- Pm-3n Cr3Si(100) on I4/mcm Zr2Ni(110): r²SCAN+rVV10 work of separation W_sep 4.46 J m⁻², smallest cross-interface atomic separation 2.43 angstrom, contact potential 0.55 eV
- ThGe (100) (Fm-3m)/YGa2 (10-11) (P6/mmm) junction: r²SCAN+rVV10 work of separation W_sep 1.80 J m⁻², smallest cross-interface atomic separation 2.48 angstrom, contact potential -0.30 eV
- Ti2AlC (0001) (P6_3/mmc)/antimony (0001) (R-3m) junction: r²SCAN+rVV10 work of separation W_sep 2.41 J m⁻², smallest cross-interface atomic separation 2.69 angstrom, contact potential 0.30 eV
- tin (100) in contact with zirconia (110) (polar orthorhombic hafnia type): r²SCAN+rVV10 (remark: this method failed a lab check: a work of adhesion's change between two substrates) work of separation W_sep 0.80 J m⁻², metal–substrate work of adhesion Wa (not exceeding 2σ_metal) 0.80 J m⁻², equilibrium contact angle 70 °
- LaRh (010) (Cmcm)/lanthanum oxyorthosilicate (10-1) (P2_1/c) junction: r²SCAN+rVV10 (remark: this method failed a lab check: work of separation) work of separation W_sep 1.01 J m⁻²
- dicalcium stannide (101) (Pnma)/CsAgO (100) (I4/m) junction: r²SCAN+rVV10 work of separation W_sep 1.00 J m⁻², smallest cross-interface atomic separation 2.09 angstrom, interfacial dipole energy 2.37 eV
- tantalum carbide (100) (Fm-3m)/lanthanum oxytelluride (101) (I4/mmm) junction: r²SCAN+rVV10 (remark: this method failed a lab check: work of separation) work of separation W_sep 0.75 J m⁻²
- Ni2In3 (01-11) (P-3m1)/yttrium disilicide (10-10) (P6/mmm) junction: r²SCAN+rVV10 work of separation W_sep 1.90 J m⁻², smallest cross-interface atomic separation 2.20 angstrom, contact potential -0.31 eV
- GeAsSe (001) (Pnna)/potassium tetrafluoroaluminate (001) (P4/mbm) junction: r²SCAN+rVV10 work of separation W_sep 0.16 J m⁻², smallest cross-interface atomic separation 3.45 angstrom, interfacial dipole energy 0.25 eV
- tantalum(V) nitride (001) (Cmcm)/MgMoN2 (0001) (P6_3/mmc) junction: r²SCAN+rVV10 work of separation W_sep 3.08 J m⁻², smallest cross-interface atomic separation 1.97 angstrom, interfacial dipole energy 0.30 eV
- Fm-3m PtSn2(111) on R-3m PtTe(0001): r²SCAN+rVV10 work of separation W_sep 0.66 J m⁻², smallest cross-interface atomic separation 2.96 angstrom, contact potential -0.45 eV
- yttrium hexaboride (110) (Pm-3m)/boron arsenide (110) (F-43m) junction: r²SCAN+rVV10 (remark: this method failed a lab check: work of separation) work of separation W_sep 1.87 J m⁻²